Computed values

## Mg3PtZn3Ge2 [P-62m]
DFT-HSE06 results
ΔE_f: -0.34 eV per atom

## Li3TaS4 [P-43m]
DFT-HSE06 results
ΔE_f: -1.29 eV per atom

## BaSiClF5 [I4mm, tetragonal]
DFT-PBEsol results
ΔE_f: -3.21 eV per atom

## Mo2ZrHfGe2 [I4mm, tetragonal]
DFT (LDA) results
ΔE_f: -0.59 eV per atom

## Li5BrI4 [I4/mmm]
DFT-PBEsol results
ΔE_f: -1.43 eV per atom

## GaMnHf [I4mm, tetragonal]
DFT-PBEsol results
ΔE_f: -0.24 eV per atom

## AlGaAs2 [R-3m, rhombohedral]
SOGGA results
ΔE_f: -0.12 eV per atom

## Zn2Cu2SrBa [P-3m1, trigonal]
PET-OMAD-S (machine-learned potential) results
ΔE_f: -0.09 eV per atom

## ZnPb2SeS2 [C2/c, monoclinic]
DFT-PBEsol results
ΔE_f: -0.49 eV per atom

## Sr2PdPtGe6 [Amm2]
DFT-HSE06 results
ΔE_f: -0.62 eV per atom

## Ga2Al2N2AsSb [Pmm2, orthorhombic]
mBEEF results
ΔE_f: -0.37 eV per atom

## Pb9Gd2La [P-3m1, trigonal]
DFT-r2SCAN results
ΔE_f: -0.44 eV per atom

## Ta2Ag4AsPO12 [P1, triclinic]
SevenNet-l3i5 (machine-learned potential) results
ΔE_f: -1.62 eV per atom

## SrCs2H4 [I4/mmm, tetragonal]
RPA@r2SCAN results
ΔE_f: -0.42 eV per atom

## Cr2TiSiC4 [P3m1, trigonal]
DFT-HSE06 results
ΔE_f: 0.42 eV per atom

## Ag2ZnPbS4 [I-4]
DFT-PBEsol results
ΔE_f: -0.28 eV per atom

## Fe8B3C [P422]
DFT-r2SCAN results
remark: doubtful
ΔE_f: -0.09 eV per atom

## MgSrSb [I4/mmm, tetragonal]
DFT-PBEsol results
ΔE_f: -0.77 eV per atom

## Sr2SeF2 [I4/mmm, tetragonal]
MS-PBEl results
ΔE_f: -3.10 eV per atom

## SnInBiSe [P3m1]
rev-vdW-DF2 results
ΔE_f: -0.19 eV per atom

## PtTa2 [I4/mmm, tetragonal]
DFT-PBEsol results
ΔE_f: -0.43 eV per atom

## Au3CsS2 [P-3m1, trigonal]
rMS-RPBEl results
ΔE_f: -0.49 eV per atom

## AlTa2Zr3 [Cmmm, orthorhombic]
DFT-PBEsol results
ΔE_f: -0.04 eV per atom

## GaPdSc [P-6m2, hexagonal]
DFT-r2SCAN results
ΔE_f: -0.86 eV per atom